| crystal | symmetry | system | theory | result |
|---|---|---|---|---|
| La₂GaGe₃ | Fmmm, #69 | - | r2SCAN | interband contribution to ε2 at 3 eV 11; interband contribution to ε2 at 5 eV 7.0 |
| Cs2CuI2Br4 | I4/mmm | - | r²SCAN+rVV10 | electron effective mass 0.96 m_e |
| V₂Pd₉Zn | P4/mmm, #123 | - | r2SCAN | absolute value of eQV_zz/h at the zinc nucleus 2.56 MHz; highest nuclear quadrupole resonance frequency of zinc 0.767 MHz |
| Ti3Cu2Zn | P4/mmm | - | r2SCAN | d ln μ/d ln V of the magnetic moment μ 1.03; bulk modulus of elasticity 130 GPa |
| MoRh₆Pt₂ | C2/m, #12 | - | r2SCAN | total DOS at the Fermi energy calculated with SOC 0.97 per eV per atom |
| MgBeSn₂As₄ | I-4, #82 | 119Sn Mössbauer effect | r²SCAN+rVV10 | ⟨δ⟩ relative to CaSnO₃ or SnO₂ 1.77 mm/s |
| Ca2Cu3Al5 | Ibam | - | r2SCAN | mean atomic volume 18.3 Å³/atom |
| Rh₄Ge₃As | Pm, #6 | - | r2SCAN | C44 85.0 GPa; C55 94.3 GPa; C66 92.4 GPa; C15 -2.8 GPa; C25 2.1 GPa; C35 -2.3 GPa |